crystal	case	functional	remark	electron-impact ionization rate coefficient (Maxwellian electrons, kT = 2 eV) [m³/s]	electron-impact ionization rate coefficient (Maxwellian electrons, kT = 3 eV) [m³/s]	electron-impact ionization rate coefficient (Maxwellian electrons, kT = 5 eV) [m³/s]	electron-impact ionization rate coefficient (Maxwellian electrons, kT = 10 eV) [m³/s]
gaseous GeCl	name: chlorogermylidyne radical	binary-encounter-Bethe (BEB) theory on Hartree-Fock orbitals with an ωB97M-V threshold	not checked against measurements	6.3e-16	3.4e-15	1.6e-14	6.6e-14
gaseous GaBr3(NCMe)	name: (acetonitrile)tribromogallium	binary-encounter-Bethe (BEB) theory on Hartree-Fock orbitals with an ωB97M-V threshold	not checked against measurements	6.4e-16	5.2e-15	3.2e-14	1.6e-13
gaseous RuMe(CO)2	name: dicarbonyl(methyl)ruthenium	binary-encounter-Bethe (BEB) theory on Hartree-Fock orbitals with an ωB97M-V threshold	not checked against measurements; Hartree-Fock's electronic state may differ from DFT's	3.6e-16	2.7e-15	1.7e-14	8.8e-14
gaseous HiPr-fmd	name: N,N'-diisopropylformamidine	binary-encounter-Bethe (BEB) theory on Hartree-Fock orbitals with an ωB97M-V threshold	not checked against measurements	5.1e-16	3.9e-15	2.6e-14	1.4e-13
gaseous CoCl(tmeda)	name: chloro(tetramethylethylenediamine)cobalt	binary-encounter-Bethe (BEB) theory on Hartree-Fock orbitals with an ωB97M-V threshold	not checked against measurements; its ionization threshold is unsure; Hartree-Fock's electronic state may differ from DFT's	1.6e-15	7.6e-15	3.7e-14	1.7e-13
gaseous CrS2	name: chromium disulfide	binary-encounter-Bethe (BEB) theory on Hartree-Fock orbitals with an ωB97M-V threshold	not checked against measurements; its ionization threshold is unsure; Hartree-Fock's electronic state may differ from DFT's; spin-contaminated	5.4e-16	3.8e-15	2.1e-14	9e-14
gaseous Cu(acac)(PH3)	name: (acetylacetonato)(phosphine)copper	binary-encounter-Bethe (BEB) theory on Hartree-Fock orbitals with an ωB97M-V threshold	not checked against measurements; its ionization threshold is unsure; Hartree-Fock's electronic state may differ from DFT's	6.5e-16	4.1e-15	2.4e-14	1.3e-13
gaseous TiF4(C2H4)	name: (ethylene)tetrafluorotitanium	binary-encounter-Bethe (BEB) theory on Hartree-Fock orbitals with an ωB97M-V threshold	not checked against measurements; Hartree-Fock's electronic state may differ from DFT's	6.8e-17	7.4e-16	6.7e-15	4.8e-14